Simulation summary

Crystal; Space group; Theory; Remark; Result
FeTiTe; F-43m; r2SCAN; signs depend on the cell's orientation; ionic contribution to the electro-optic coefficient r41 1.20 pm/V
clinohedrite (CaZnSiO4·H2O); -; r2SCAN; signs depend on the cell's orientation; "ionic contribution to the electro-optic coefficient r23 0.67 pm/V; ionic contribution to the electro-optic coefficient r51 -0.58 pm/V; ionic contribution to the electro-optic coefficient r11 -0.76 pm/V; ionic contribution to the electro-optic coefficient r13 -0.45 pm/V; ionic contribution to the electro-optic coefficient r42 0.27 pm/V; ionic contribution to the electro-optic coefficient r62 -0.38 pm/V"
C8H4O4Sn; C2; r²SCAN and r²SCAN+rVV10; signs depend on the cell's orientation; "ionic contribution to the electro-optic coefficient r61 2.61 pm/V; ionic contribution to the electro-optic coefficient r41 -1.42 pm/V; ionic contribution to the electro-optic coefficient r12 0.70 pm/V; ionic contribution to the electro-optic coefficient r52 -0.76 pm/V; ionic contribution to the electro-optic coefficient r32 0.30 pm/V; ionic contribution to the electro-optic coefficient r43 0.45 pm/V"
CdS; R3m; r²SCAN and r²SCAN+rVV10; signs depend on the cell's orientation; "ionic contribution to the electro-optic coefficient r33 -1.33 pm/V; ionic contribution to the electro-optic coefficient r13 0.67 pm/V; ionic contribution to the electro-optic coefficient r51 0.63 pm/V; ionic contribution to the electro-optic coefficient r22 -0.31 pm/V"
MoMg3O6; R3; r2SCAN; signs depend on the cell's orientation; "ionic contribution to the electro-optic coefficient r33 7.82 pm/V; ionic contribution to the electro-optic coefficient r13 3.17 pm/V; ionic contribution to the electro-optic coefficient r51 2.28 pm/V; ionic contribution to the electro-optic coefficient r41 -0.79 pm/V; ionic contribution to the electro-optic coefficient r22 -0.68 pm/V; ionic contribution to the electro-optic coefficient r11 -0.01 pm/V"
LiBO2; I-42d; r2SCAN; signs depend on the cell's orientation; "ionic contribution to the electro-optic coefficient r63 1.37 pm/V; ionic contribution to the electro-optic coefficient r41 0.41 pm/V"
Ba2SiSe5; Cm; r²SCAN and r²SCAN+rVV10; signs depend on the cell's orientation; "ionic contribution to the electro-optic coefficient r33 -5.05 pm/V; ionic contribution to the electro-optic coefficient r11 2.51 pm/V; ionic contribution to the electro-optic coefficient r21 1.18 pm/V; ionic contribution to the electro-optic coefficient r62 0.91 pm/V; ionic contribution to the electro-optic coefficient r13 1.10 pm/V; ionic contribution to the electro-optic coefficient r42 -2.15 pm/V"
InAl7N8; Cm; r2SCAN; signs depend on the cell's orientation; "ionic contribution to the electro-optic coefficient r11 1.55 pm/V; ionic contribution to the electro-optic coefficient r21 -0.77 pm/V; ionic contribution to the electro-optic coefficient r31 -0.76 pm/V; ionic contribution to the electro-optic coefficient r62 -0.50 pm/V; ionic contribution to the electro-optic coefficient r53 -0.51 pm/V; ionic contribution to the electro-optic coefficient r23 -0.11 pm/V"
CaBi2SnO6; R3; r2SCAN; signs depend on the cell's orientation; "ionic contribution to the electro-optic coefficient r51 -11.5 pm/V; ionic contribution to the electro-optic coefficient r13 -10.8 pm/V; ionic contribution to the electro-optic coefficient r33 -10.3 pm/V; ionic contribution to the electro-optic coefficient r22 -7.16 pm/V; ionic contribution to the electro-optic coefficient r41 -3.78 pm/V; ionic contribution to the electro-optic coefficient r11 -3.34 pm/V"
AsSe2; C2; r²SCAN and r²SCAN+rVV10; signs depend on the cell's orientation; "ionic contribution to the electro-optic coefficient r22 12.5 pm/V; ionic contribution to the electro-optic coefficient r12 2.68 pm/V; ionic contribution to the electro-optic coefficient r32 0.85 pm/V; ionic contribution to the electro-optic coefficient r43 0.59 pm/V; ionic contribution to the electro-optic coefficient r52 0.23 pm/V; ionic contribution to the electro-optic coefficient r41 -0.05 pm/V"
Ga4HgP4Se; R3m; r2SCAN; signs depend on the cell's orientation; "ionic contribution to the electro-optic coefficient r22 1.92 pm/V; ionic contribution to the electro-optic coefficient r51 1.50 pm/V; ionic contribution to the electro-optic coefficient r33 0.55 pm/V; ionic contribution to the electro-optic coefficient r13 -0.36 pm/V"
tantalum pentoxide; Cm; r2SCAN; signs depend on the cell's orientation; "ionic contribution to the electro-optic coefficient r33 -1.37 pm/V; ionic contribution to the electro-optic coefficient r11 -1.45 pm/V; ionic contribution to the electro-optic coefficient r51 -1.22 pm/V; ionic contribution to the electro-optic coefficient r62 1.18 pm/V; ionic contribution to the electro-optic coefficient r13 -0.77 pm/V; ionic contribution to the electro-optic coefficient r21 -0.92 pm/V"
cesium heptafluoroxenate; P2_13; r2SCAN; signs depend on the cell's orientation; ionic contribution to the electro-optic coefficient r41 -1.09 pm/V
ordered Cd0.125Zn0.875Se; F-43m; r2SCAN; signs depend on the cell's orientation; ionic contribution to the electro-optic coefficient r41 0.31 pm/V
CaSrBaSeO6; F-43m; r2SCAN; signs depend on the cell's orientation; ionic contribution to the electro-optic coefficient r41 -0.78 pm/V
Al11O15N; P1; r2SCAN; signs depend on the cell's orientation; "ionic contribution to the electro-optic coefficient r12 0.11 pm/V; ionic contribution to the electro-optic coefficient r33 0.04 pm/V; ionic contribution to the electro-optic coefficient r61 0.03 pm/V; ionic contribution to the electro-optic coefficient r43 -0.04 pm/V; ionic contribution to the electro-optic coefficient r22 0.03 pm/V; ionic contribution to the electro-optic coefficient r51 -0.02 pm/V"
La3AgSiS7; P63; r2SCAN; signs depend on the cell's orientation; "ionic contribution to the electro-optic coefficient r33 -0.75 pm/V; ionic contribution to the electro-optic coefficient r51 -0.05 pm/V; ionic contribution to the electro-optic coefficient r13 0.06 pm/V; ionic contribution to the electro-optic coefficient r41 0.09 pm/V"
lithium zinc germanate; Pmn2_1; r2SCAN; signs depend on the cell's orientation; "ionic contribution to the electro-optic coefficient r33 -0.86 pm/V; ionic contribution to the electro-optic coefficient r23 0.74 pm/V; ionic contribution to the electro-optic coefficient r13 0.61 pm/V; ionic contribution to the electro-optic coefficient r42 0.32 pm/V; ionic contribution to the electro-optic coefficient r51 0.22 pm/V"
CALYO; I4mm; r2SCAN; signs depend on the cell's orientation; "ionic contribution to the electro-optic coefficient r33 -2.11 pm/V; ionic contribution to the electro-optic coefficient r13 0.30 pm/V; ionic contribution to the electro-optic coefficient r51 -0.78 pm/V"
Cu3TaSe3S; R3m; r2SCAN; signs depend on the cell's orientation; "ionic contribution to the electro-optic coefficient r22 0.09 pm/V; ionic contribution to the electro-optic coefficient r33 -0.16 pm/V; ionic contribution to the electro-optic coefficient r51 0.04 pm/V; ionic contribution to the electro-optic coefficient r13 0.12 pm/V"
GaSrPO; P6_3mc; r2SCAN; signs depend on the cell's orientation; "ionic contribution to the electro-optic coefficient r33 1.01 pm/V; ionic contribution to the electro-optic coefficient r51 0.58 pm/V; ionic contribution to the electro-optic coefficient r13 0.61 pm/V"
cesium iodate; R3m; r2SCAN; signs depend on the cell's orientation; "ionic contribution to the electro-optic coefficient r33 -1.92 pm/V; ionic contribution to the electro-optic coefficient r51 -0.75 pm/V; ionic contribution to the electro-optic coefficient r13 -0.56 pm/V; ionic contribution to the electro-optic coefficient r22 0.57 pm/V"
BeS; R3m; r2SCAN; signs depend on the cell's orientation; "ionic contribution to the electro-optic coefficient r33 0.84 pm/V; ionic contribution to the electro-optic coefficient r22 0.46 pm/V; ionic contribution to the electro-optic coefficient r13 -0.40 pm/V; ionic contribution to the electro-optic coefficient r51 -0.40 pm/V"
BeBaSiO4; Cm; r2SCAN; signs depend on the cell's orientation; "ionic contribution to the electro-optic coefficient r33 -1.80 pm/V; ionic contribution to the electro-optic coefficient r11 -1.47 pm/V; ionic contribution to the electro-optic coefficient r31 1.54 pm/V; ionic contribution to the electro-optic coefficient r42 1.52 pm/V; ionic contribution to the electro-optic coefficient r62 1.40 pm/V; ionic contribution to the electro-optic coefficient r51 1.24 pm/V"